Calculated properties

Crystal, System, Functional, Remark, Log10 of the rate constant of the reaction from the adsorbed state in s⁻¹ (250 °C)
Mo(110) surface covered by half a monolayer of oxygen on triply coordinated sites in a (2×1) pattern, "reaction Ru(dmbd)(CO)3 → C9H9O3Ru* + H* (by C-H scission, on the surface's metal atoms; Ru(dmbd)(CO)3 = tricarbonyl(2,3-dimethylbutadiene)ruthenium), 1.12 nm² periodic slab, gas held at 10 Pa", transition-state theory on optB88-vdW//r2SCAN+rVV10, r2SCAN+rVV10 missed its lab check on sticking probabilities; includes a rearrangement of the surface, -2.5